Computed values

chalcopyrite magnesium germanium phosphide
functional: DFT (PBEsol)
cell volume per atom: 21.9 Å³/atom

CaIr2SiGe (space group I4mm)
functional: DFT (PBEsol)
E_f: -0.82 eV/atom

AgCuAl2S2Te2 (space group C2)
functional: DFT (PBEsol)
remark: without LO-TO splitting
highest Γ-point phonon frequency: 394 cm^-1

tetragonal TaNi6Sn (space group P4/mmm), +2% biaxial strain in the (110) plane, other dimensions held
functional: r2SCAN meta-GGA
remark: without LO-TO splitting
highest Γ-point phonon frequency: 239 cm^-1